Computed values

GdTe2 [P4/nmm]
functional: r2SCAN+rVV10
⟨q_Bader⟩(Gd): 1.72 e
⟨q_Bader⟩(Te): -0.86 e

UGa3 [Pm-3m]
functional: DFT (r2SCAN)
⟨q_Bader⟩(U): 1.16 e
⟨q_Bader⟩(Ga): -0.39 e